ordered Sc0.5Al0.5N in R-3m / PBEsol / hole effective mass (harmonic mean over directions): 0.485 m_e
BiY2SbO7 in Imma, +5.4% shear strain between [001] and [010] / PBE (remark: doubtful) / hole effective mass (harmonic mean over directions): 1.718 m_e
cristobalite-type BPO4 in I-4 / LDA (remark: doubtful) / hole effective mass (harmonic mean over directions): 3.493 m_e
ordered ZrS1.5Se0.5 in P3m1 / LDA / hole effective mass (harmonic mean over directions): 0.285 m_e
Mo2W2STe7 in Pm / rev-vdW-DF2 (remark: doubtful) / hole effective mass (harmonic mean over directions): 2.232 m_e
BaGeCO in P3m1 / PBE+D3(BJ) (remark: doubtful) / hole effective mass (harmonic mean over directions): 2.259 m_e
WO3 in Pm-3m, -3% uniaxial strain along [110] / PBE (remark: doubtful) / hole effective mass (harmonic mean over directions): 1.722 m_e
cubic perovskite HfSrO3 / optB88-vdW (remark: doubtful) / hole effective mass (harmonic mean over directions): 1.209 m_e
PtSn3S6Se2 in Cm, at 3 GPa / PBE+D3(BJ) / hole effective mass (harmonic mean over directions): 0.496 m_e
AlH3 in R-3c / PBEsol (remark: doubtful) / hole effective mass (harmonic mean over directions): 2.982 m_e
Pb2LiO6I in Fm-3m, -1.5% biaxial strain in the (111) plane / AM05 (remark: doubtful) / hole effective mass (harmonic mean over directions): 1.760 m_e
T1-phase NbNaO3, -4.5% biaxial strain in the (001) plane, other dimensions held / MS2 / hole effective mass (harmonic mean over directions): 1.838 m_e
TiGe3C4 in P3m1 / GFN1-xTB (tight binding) / hole effective mass (harmonic mean over directions): 0.861 m_e / modulus of rigidity (Hill average): 77.99 GPa / Hill-averaged Young's modulus: 200.9 GPa / elastic stiffness c11: 292.6 GPa / elastic stiffness c12: 107.5 GPa
Ti2SrBaO6 in Amm2 / r2SCAN (remark: doubtful) / hole effective mass (harmonic mean over directions): 1.214 m_e
SnZrO4 in C2 / LDA (remark: doubtful) / hole effective mass (harmonic mean over directions): 4.222 m_e
Ga3In5Te3Se5 in Cm, -3% uniaxial strain along [010], other dimensions held / LDA / hole effective mass (harmonic mean over directions): 0.106 m_e / energy relative to the unstrained structure: 6.217 meV/atom / σ (uniaxial, tension positive): -2.401 GPa
h-BN, -4.5% biaxial strain in the (0001) plane / LDA (remark: doubtful) / hole effective mass (harmonic mean over directions): 0.879 m_e
Al2Ga2PAs3 in P-4m2, +1% biaxial strain in the (001) plane / r2SCAN / hole effective mass (harmonic mean over directions): 0.273 m_e / energy relative to the unstrained structure: 1.789 meV/atom / average of the two in-plane principal stresses (tension taken as positive): 1.254 GPa
Bi2STe2 in R3m / GLLB-SC / hole effective mass (harmonic mean over directions): 0.174 m_e
MgHgSe2 in P-4m2 / PBEsol / hole effective mass (harmonic mean over directions): 0.170 m_e
Ge2SiN4 in Cc, -1% uniaxial strain along [010] / PBEsol (remark: doubtful) / hole effective mass (harmonic mean over directions): 1.369 m_e
AlFeBi2O6 in R3, -0.75% biaxial strain in the (0001) plane / PBE (remark: doubtful) / hole effective mass (harmonic mean over directions): 3.637 m_e
BiHfSrKO6 in F-43m, +0.75% biaxial strain in the (001) plane / r2SCAN (remark: doubtful) / hole effective mass (harmonic mean over directions): 1.323 m_e
Pb2STe in C2/m, +3% uniaxial strain along [001], other dimensions held / PBEsol / hole effective mass (harmonic mean over directions): 0.134 m_e / energy relative to the unstrained structure: 6.789 meV/atom / σ (uniaxial, tension positive): 2.423 GPa